Computed values

CsCeFeS3 (P21/m) by r²SCAN+rVV10 => calculated E<sub>g</sub> (direct) 0.09 eV